DFT results

A Zn atom (bonded to 4 O; 3.09 Å from the defect) at an O vacancy with one H 2.4 Å away (charge -1; as H on metal; the missing O was bonded to 3 In and 1 Ga; the metals nearest to the vacant site are Ga at 1.4 Å, In at 1.9 Å, In at 2.1 Å, In at 2.5 Å and Ga at 3.4 Å) in amorphous InGaZnO4 was studied in HSE06 on r2SCAN geometries (remark: such values missed their lab check; a learned potential made the glass; it may ionize in a larger cell; metals trap two of the electrons, and in HSE06 such forms are almost never as stable as charge +1), where its ⁶⁷Zn quadrupole coupling C_Q (eQV_zz/h) equals -18.0 MHz.